DFT results

DFT-PBEsol run on Hf2ZrSi3N8 [P1] finished: a-axis lattice constant = 5.722 Å, b-axis lattice constant = 5.726 Å, c-axis lattice parameter = 5.751 Å, ρ_calc = 6.630 g/cm^3, average distance from each atom to its closest neighbor = 1.805 Å, d_min(Zr–first shell) = 1.975 Å